1. Tb2MnSbO7 [Imma, no. 74]: r2SCAN+U (remark: 4f moments left out; the magnetic order is undecided) net magnetic moment μ 0.0 μB/atom
2. CaHf3N4 (calcium hafnium nitride) [I4/mmm, no. 139]: r2SCAN+rVV10 net magnetic moment μ 0.0 μB/atom
3. Al4SnO7 [Pmn21]: r2SCAN+rVV10 net magnetic moment μ 0.0 μB/atom
4. CeScSb (cerium scandium antimonide) [I4/mmm, no. 139]: r2SCAN+rVV10 net magnetic moment μ 1.0 μB/atom
5. Ba2Cu2Cd2S5 [C2/m]: r2SCAN+rVV10 net magnetic moment μ 0.0 μB/atom
6. Ce7Ti4O6Se12 [Cm, no. 8]: DFT (r2SCAN) (remark: the magnetic order is undecided) net magnetic moment μ 0.0 μB/atom
7. NaCuO2 (sodium copper oxide) [C2/m, no. 12]: DFT (r2SCAN) net magnetic moment μ 0.0 μB/atom
8. Nd2BeSb4 [P-4m2]: r2SCAN+rVV10 (remark: 4f moments left out) net magnetic moment μ 0.0 μB/atom
9. C6O3N6 [P2_1, no. 4]: r2SCAN+rVV10 net magnetic moment μ 0.0 μB/atom
10. Zr6NiGa2 [P-62m]: DFT (r2SCAN) (remark: the magnetic order is undecided) net magnetic moment μ 0.1 μB/atom
11. Be2SnSiP4 [I-4, no. 82]: r2SCAN+rVV10 net magnetic moment μ 0.0 μB/atom
12. elpasolite Cs2NaSmF6: DFT (r2SCAN) (remark: 4f moments left out) net magnetic moment μ 0.0 μB/atom
13. SrSnS3 [Pnma]: r2SCAN+rVV10 net magnetic moment μ 0.0 μB/atom
14. HfPd12Ge3 (hafnium palladium germanide) [P4/mmm, no. 123]: DFT (r2SCAN) net magnetic moment μ 0.0 μB/atom
15. K2B2S7 [C2/c]: r2SCAN+rVV10 net magnetic moment μ 0.0 μB/atom
16. Mn6Ni16Si7 [Fm-3m]: DFT (r2SCAN) net magnetic moment μ 0.0 μB/atom